DFT results

When the neutral Ti_Ag defect in Ti3Ag2 (I4/mmm) (Ag-rich case, periodic cell with 25 atoms) is calculated with r2SCAN, the defect formation enthalpy ΔH_f is 0.85 eV.
When the neutral Au_V defect in VAu3 (I4/mmm) (Au-rich case, periodic cell with 32 atoms) is calculated with SevenNet-l3i5 (machine-learned potential) (remark: doubtful: it relaxed to a cell whose proportions differ from the given one's by over 8%), the defect formation enthalpy ΔH_f is 0.20 eV.
When the neutral Zr_Ge defect (next to 6 Hf) in HfZrCGe (P-6m2) (32-atom cell, μ_i = μ_i(pure element)) is calculated with r2SCAN, the defect formation enthalpy ΔH_f is 2.44 eV.
We ran HSE06 on the neutral As_Pd defect (site 3 of 3) in La2Pd4As3Te (P-4m2) (30-atom cell, μ_i = μ_i(pure element)) (remark: doubtful: it includes the strain energy of another functional's geometry) and found that its defect formation enthalpy ΔH_f is 2.04 eV.